| compound | functional | remark | result |
|---|---|---|---|
| BaTi0.75Ge0.25O3/PbSn0.5Ti0.5O3 on PbSn0.5Ti0.5O3(001) | a dielectric-dependent hybrid+SOC | - | valence band offset of BaTi0.75Ge0.25O3 with respect to PbSn0.5Ti0.5O3 -0.657 eV; calculated E_g(BaTi0.75Ge0.25O3) 3.292 eV; calculated E_g(PbSn0.5Ti0.5O3) 3.298 eV |
| Cd3Al on amorphous Al2O3 | r²SCAN | a learned potential made the glass | Φ_m of the separated electrode 3.925 eV; unrelaxed W_sep 0.729 J/m² |
| hexagonal Ru2B3 (10-10)/tetragonal CdGeAs2 (101) Schottky contact | r2SCAN+rVV10 with HSE06 band edges | this method failed a lab check: a barrier's change between two metals on one substrate | Schottky barrier height for electrons 0.30 eV; Schottky barrier height for holes 0.16 eV |
| Ni3Sn4/Si (110) Schottky junction | r²SCAN | - | specific interface energy γ_i 0.45 J/m² |
| Ag (111) bonded to rock salt-type SrO (110) | r2SCAN+rVV10 | this method failed a lab check: a work of adhesion's change between two substrates | work of separation 1.07 J/m²; work of adhesion (limited to the metal's work of cohesion) 1.07 J/m²; wetting angle 98 deg |
| a-SiO2 deposited on Ge7Sn | r2SCAN with hybrid band edges | a learned potential made the glass; this method failed its lab check | conduction band offset of SiO2 with respect to Ge7Sn 4.811 eV; valence band offset of Ge7Sn with respect to SiO2 5.00 eV |
| tetragonal CdSnAs2 (110)/chalcopyrite CuAlTe2 (110) heterostructure | r2SCAN+rVV10 with HSE06 band edges | not checked against measurements | valence band offset of CdSnAs2 with respect to CuAlTe2 0.21 eV; conduction band offset of CdSnAs2 with respect to CuAlTe2 -1.71 eV |
| Tl (0001) bonded to bixbyite-type Sc2O3 (110) | r2SCAN+rVV10 with HSE06 band edges | - | Schottky barrier height for electrons 2.12 eV |
| tetragonal WB (001)/rhombohedral Ba3Nb2O8 (0001) Schottky contact | r2SCAN+rVV10 with HSE06 band edges | this method failed a lab check: a barrier's change between two metals on one substrate | Schottky barrier height for electrons 4.31 eV; Schottky barrier height for holes 1.88 eV |
| HfB2/AlGaAs2 (110) Schottky junction | r2SCAN with HSE06 band edges | this method failed a lab check: a barrier's change between two contacts on one III–V crystal; this method failed a lab check: a barrier's change between two nitrides or other such compounds on Si or Ge | Schottky barrier height for electrons 0.62 eV; Schottky barrier height for holes 1.12 eV |
| Fm-3m YP(100) on Pm-3m Ba3SnO(100) | r2SCAN+rVV10 | - | work of separation 1.26 J/m²; shortest distance across the interface 2.53 Å; junction contact potential 1.41 eV |
| hexagonal TaSi2 (10-10)/cubic IrP3 (110) | r2SCAN+rVV10 | this method failed a lab check: work of separation | work of separation 3.48 J/m² |
| Lu3Ni electrode on a-ZrO2 | r²SCAN | a learned potential made the glass; this method failed a lab check: effective work function on HfO₂ | gate electrode EWF 3.589 eV |
| Fm-3m LaBi(100) on P63/mmc WSe2(0001) | r2SCAN+rVV10 with HSE06 band edges | this method failed a lab check: a barrier's change between two metals on one substrate | Schottky barrier height for electrons 0.30 eV; Schottky barrier height for holes 1.11 eV |
| tetragonal ZnSiAs2 (100)/B3 BeTe (100) heterostructure, lattice match 2 | r2SCAN+rVV10 | not checked against measurements | valence band offset of ZnSiAs2 with respect to BeTe -0.21 eV; conduction band offset of ZnSiAs2 with respect to BeTe -0.91 eV |
| a-Ti0.6P0.4O2.2 deposited on 4H-SiC | dielectric-dependent PBE0 | a learned potential made the glass | calculated gate dielectric bandgap 5.920 eV |
| B2 TmTl (100)/tetragonal YB4 (001) | r2SCAN+rVV10 | - | work of separation 6.11 J/m²; shortest distance across the interface 2.54 Å; junction contact potential -1.24 eV |
| I4/mmm MoSi2(001) on C2/m In2Ge2O7(010) | r2SCAN+rVV10 | this method failed a lab check: work of separation | work of separation 2.15 J/m² |
| BaSnO3/Sr0.5Pb0.5HfO3 on Sr0.5Pb0.5HfO3(001) | a dielectric-dependent hybrid+SOC | this method failed a lab check: barrier for electrons | conduction band offset of Sr0.5Pb0.5HfO3 with respect to BaSnO3 2.358 eV |
| R3m MoS2(0001) on P42/nmc ZrO2(101) | r2SCAN+rVV10 | - | work of separation 0.36 J/m²; shortest distance across the interface 2.99 Å; interface dipole barrier 0.05 eV |
| ScAg4/3C-SiC (100) Schottky junction | r²SCAN | - | specific interface energy γ_i 1.61 J/m² |
| Pbca HfO2(010) on Fm-3m HfN(100) | r2SCAN+rVV10 | this method missed its lab check | zero-frequency relative permittivity of the film's bulk crystal in the out-of-plane direction 22.4; electronic contribution to the film material's bulk dielectric constant along the normal 4.88 |
| cubic LuMg (100)/monoclinic Ca3V2O8 (201) | r2SCAN+rVV10 | - | shortest distance across the interface 2.02 Å; interface dipole barrier 0.09 eV |
| cubic MgPd (110)/cubic Ba2MgWO6 (110) Schottky contact | r2SCAN+rVV10 with HSE06 band edges | this method failed a lab check: a barrier's change between two metals on one substrate | Schottky barrier height for electrons 0.43 eV; Schottky barrier height for holes 3.86 eV |